{"compound": "PbAl2SnO6", "space_group": "P4/mmm", "method": "PET-OMat-S (machine-learned potential)", "lowest optical phonon frequency at Γ (imaginary shown as negative) [cm^-1]": -189.5}
{"compound": "LaIn3", "space_group": "Pm-3m", "method": "DFT-PBEsol", "lowest optical phonon frequency at Γ (imaginary shown as negative) [cm^-1]": 74.26}
{"compound": "ω-Zr", "space_group": "P6/mmm", "method": "DFT-r2SCAN", "lowest optical phonon frequency at Γ (imaginary shown as negative) [cm^-1]": 89.58}
{"compound": "NiSi2", "space_group": "Fm-3m", "method": "DFT-PBE", "lowest optical phonon frequency at Γ (imaginary shown as negative) [cm^-1]": 297.4}